DFT results

gas-phase reaction Ru(iPr-amd)3 + H2O → Ru(OH)(iPr-amd)2 + HiPr-amd, iPr-amd: N,N'-diisopropylacetamidinato
functional: r2SCAN-D4//PBE0-D3(BJ)
remark: not checked against measurements
reaction enthalpy at 298 K: 82.8 kJ/mol

interstitial F at the Σ3 (112)[1-10] symmetric tilt grain boundary in fluorite CoSi2, solute concentration per unit boundary area: 0.96 nm⁻²
functional: LAK + Landauer transport
remark: the same calculation in r2SCAN missed its lab check on pure metals' clean boundaries; may not be converged
specific resistance added to the clean boundary's: 0.11 fΩ m²
specific resistance: 1.91 fΩ m²
mean electron reflection probability: 60.7 %
Landauer conductance per area: 0.3171 ×10¹⁵ S/m²

amorphous oxide with a metal composition of In:Ga:Zn = 2:1:3, O atom (bonded to 2 Ga and 1 Zn at 1.82 to 2.02 Å), pristine, quenched model 1
functional: DFT-r2SCAN
remark: such values missed their lab check; a learned potential made the glass
quadrupole coupling C_Q of ¹⁷O: 4.77 MHz
field-gradient asymmetry η: 0.41

amorphous In-Ga-O with In:Ga = 1:5, O atom (bonded to 1 In and 2 Ga; 2.81 Å from the defect) at an O vacancy holding one H (charge +1; as H on metal; the missing O was bonded to 3 Ga; nearest metals Ga at 1.9 Å, Ga at 2.1 Å, Ga at 2.3 Å, In at 3.0 Å and Ga at 3.4 Å)
functional: DFT-r2SCAN
remark: such values missed their lab check; a learned potential made the glass; the sign means little, as η is near 1
quadrupole coupling C_Q of ¹⁷O: -5.33 MHz
field-gradient asymmetry η: 0.99

the gas-phase dissociative electron attachment e⁻ + SiMe3(OiPr) → SiMe3⁻ + OiPr
functional: PBE0-D3(BJ)//ωB97X-D3(BJ)
remark: not checked against measurements
thermochemical threshold energy at 0 K: 4.11 eV

clean W(110), MoCl5 adsorbed on a full inhibitor layer of 1,2,4-triazole (bound by triazole → C2H3N3*; 2.7 per nm²), less one molecule per cell,, cell footprint 1.48 nm²
functional: transition-state theory on optB88-vdW//r2SCAN+rVV10
remark: not checked against measurements; with estimated vibrations
Arrhenius activation energy of molecular desorption (400 °C): 6.03 eV
log10 of the rate constant of molecular desorption in s⁻¹ (250 °C): -39.5
log10 of the rate constant of molecular desorption in s⁻¹ (400 °C): -26.5
log10 of the rate constant of molecular desorption in s⁻¹ (550 °C): -18.3

Ta2N (space group P-31m), Cl(i) migration, at rest Cl takes a site of N and pushes that atom out, in the slowest direction, along [001]
functional: RPBE + harmonic transition-state theory on rescaled r2SCAN geometries and vibrations
remark: not checked against measurements; the lowest interstitial has a host atom off its site, which may take a high barrier to reach; the small cell strains the saddle, raising its energy; most of the impurity would be trapped at vacancies, so a measured diffusivity would be lower; reaching this path from the most stable site may cost more
log10 of the diffusivity in m²/s (100 °C): -30.5
log10 of the diffusivity in m²/s (400 °C): -19.8
log10 of the diffusivity in m²/s (800 °C): -14.9
activation energy of diffusion (Arrhenius slope at 400 °C): 1.77 eV
log10 of the diffusion prefactor D0 in m²/s (400 °C): -6.5

an extra Ag atom in amorphous As2Se3, charge +1, Fermi level at mid-gap, mean over cells' lowest sites
functional: HSE06 on r2SCAN geometries
remark: not checked against measurements; a learned potential made the glass; the guest binds to a flaw of the glass in some cells
solution energy (against a free Ag atom): -2.47 eV

polar Pca2₁ phase of ZrO2 with 3.12 cat.% Be and compensating vacancies on 1.56% of O sites, (001) growth plane, 0% biaxial strain, disorder represented by a single quasi-random Zr31BeO63 supercell
functional: DFT-PBEsol
remark: not checked against measurements
mean static permittivity (at fixed strain): 27.3
static permittivity normal to the film (at fixed strain): 30.5
mean optical permittivity: 5.41
static permittivity along the long axis a (at fixed strain): 22.7
static permittivity along b (at fixed strain): 28.8
static permittivity along the polar axis c (at fixed strain): 30.5

clean TiN (100) facet, reaction [CHO2]* + MoO2Cl2 → Cl* + [CHO2]MoO2Cl* at a full inhibitor layer of HCOOH (bound by HCOOH → CHO2* + ½ H2; 5.6 per nm²), less one molecule per cell,, cell footprint 1.78 nm²
functional: r2SCAN+rVV10
reacting Mo-O distance at the transition state: 2.07 Å
reacting Cl-Ti distance at the transition state: 3.26 Å
reacting Mo-Cl distance at the transition state: 2.35 Å
reacting O-Ti distance at the transition state: 3.59 Å

SH⁻ + Sb(SH)2 fragmentation channel of gas-phase Sb(SH)3⁻
functional: ωB97M-V//ωB97X-D3(BJ)
remark: not checked against measurements
dissociation energy at 0 K: 1.39 eV

amorphous In-Zn-O with In:Zn = 1:5, In atom (neighbours O at 2.16, 2.16, 2.19, 2.22, 2.24 and 2.31 Å; nearest metal Zn at 3.06 Å; 3.88 Å from the defect) at interstitial H (charge 0; as H on metal; nearest metals Zn at 1.7 Å, Zn at 1.7 Å, In at 2.8 Å, Zn at 3.0 Å and In at 3.0 Å)
functional: DFT-r2SCAN
remark: a learned potential made the glass; the structure isn't a minimum in HSE06; this form is never the stable one in HSE06
net s spin on the atom (in its PAW sphere): -0.002 electrons
net p spin on the atom (in its PAW sphere): -0.002 electrons
net d spin on the atom (in its PAW sphere): 0.000 electrons

CaCu (space group P21/m), r2SCAN structure, axes b < a < c
functional: HSE06 + Boltzmann transport with a constant mean free path
remark: the same calculation in r2SCAN missed its lab check; so anisotropic that a polycrystal's value can lie far from the mean
ordinary weak-field Hall coefficient at 295 K (negative if electron-like) (averaged over directions): -3.75 ×10⁻¹⁰ m³/C

amorphous oxide with a metal composition of In:Ga:Zn = 5:1:3, In atom (bonded to 5 O; to 6 O without the defect; 2.68 Å from the defect) at an O vacancy (charge 0; the missing O was bonded to 2 In and 2 Zn; nearest metals Zn at 1.7 Å, Zn at 1.8 Å, In at 2.4 Å, In at 2.7 Å and Zn at 2.7 Å)
functional: HSE06 on r2SCAN geometries
remark: such values missed their lab check, which had only other elements; a learned potential made the glass; the sign means little, as η is near 1
quadrupole coupling C_Q of ¹¹⁵In: -228 MHz

gas-phase dissociative ionization e⁻ + SiMe → Si⁺ + CH3 + 2 e⁻
functional: B2GP-PLYP-D3(BJ)//ωB97X-D3(BJ)
remark: not checked against measurements
thermochemical threshold energy at 0 K: 10.89 eV

freestanding HfO2 membrane with (010) faces and 6 cation layers, derived from the monoclinic P21/c polymorph, added O coverage of 2 per 26 Å² on each face, bound as peroxide
functional: one-shot HSE06 on r2SCAN+rVV10 orbitals and geometries
remark: not checked against measurements; the k-mesh can miss a band edge
ionisation energy (mean of both faces): 8.66 eV
electron affinity (mean of both faces): 3.19 eV
theoretical band gap (counting any surface states): 5.47 eV

ZB AlN:Be (Be on 12.5% of cation sites, compensating V_N on 4.17% of N sites), zero stress, one Al42Be6N46 special quasirandom structure (SQS)
functional: DFT (LDA)
remark: not checked against measurements
lattice constant a: 4.316 Å

Pt2Si (110) (space group I4/mmm), outer planes as cut: Pt2/Si/Pt2/Si at depths of 0.0/1.4/2.8/4.2 Å, axes: 4.0 × 4.0 × 6.0 Å
functional: r2SCAN+rVV10//rev-vdW-DF2
remark: not checked against measurements
work function: 5.39 eV
lab value: Pt2Si (I4/mmm): work function 5.6 eV (approximate mid-value of reported values)

otherwise clean Si(001)-(2×1) surface, reaction GeH2* → GeH* + H* (decomposition of an adsorbed fragment; the group's H moves to a surface Si atom that is two bonds from its site) bridging the two atoms of one dimer (Si and Si), cell cross-section 2.36 nm² parallel to the surface
functional: transition-state theory on HSE06-D3(BJ)//r2SCAN+rVV10
remark: r2SCAN+rVV10 missed its lab check on barriers; the path was followed in a higher electronic state
log10 of the rate constant of crossing the barrier in s⁻¹ (400 °C): 6.5
log10 of the rate constant of crossing the barrier in s⁻¹ (600 °C): 8.0
log10 of the rate constant of crossing the barrier in s⁻¹ (800 °C): 8.9
log10 of the rate constant of crossing the barrier in s⁻¹ (1000 °C): 9.6

AlN(0001), with NH2 on three in four of the top Al atoms and NH3 on the rest, after adsorbing 8.0 HF per nm², 1.00 nm² cell
functional: r2SCAN+rVV10
remark: the polar slab has an unscreened field
mean Bader charge before the modification (surface N bonded to 1 H of the added atoms): -1.53 e
mean Bader charge after the modification (surface N bonded to 1 H of the added atoms): -1.43 e

monoclinic HfO2 (P21/c) alloyed with Sc and Nb at 3.12% and 3.12% of the metal sites, respectively, zero stress, one Hf30ScNbO64 special quasirandom structure (SQS)
functional: HSE06 on r2SCAN+rVV10 geometries
remark: not checked against measurements
energy relative to the polar Pca21 phase: -69.6 meV per formula unit

amorphous Ga-Zn-O with Ga:Zn = 1:5, Zn atom (bonded to 4 O at 1.93 to 2.06 Å) (the higher in coupling of 2 such), pristine, quenched model 1
functional: r2SCAN with semicore states
remark: such values missed their lab check; a learned potential made the glass
quadrupole coupling C_Q of ⁶⁷Zn: 21.7 MHz

an extra H atom in amorphous Ta36Si14N50, in one cell, at the most stable site, with nearby atoms Ta 1.83, Ta 1.90, N 2.24 Å away
functional: DFT-r2SCAN
remark: a learned potential made the glass
vibrational frequency of H in the fixed host (lowest of three modes): 915 cm⁻¹
vibrational frequency of H in the fixed host (middle of three modes): 1295 cm⁻¹
vibrational frequency of H in the fixed host (highest of three modes): 1755 cm⁻¹

amorphous oxide with a metal composition of In:Ga:Zn = 3:2:1, In atom (bonded to 5 O; to 6 O without the defect; 2.34 Å from the defect) at an O vacancy (charge +2; the missing O was bonded to 3 In and 1 Ga; nearest metals Ga at 2.1 Å, In at 2.3 Å, In at 2.4 Å, In at 2.8 Å and Zn at 2.9 Å)
functional: DFT-r2SCAN
remark: such values missed their lab check, which had only other elements; a learned potential made the glass; includes a lasting rearrangement of the glass
quadrupole coupling C_Q of ¹¹⁵In: 256 MHz
field-gradient asymmetry η: 0.34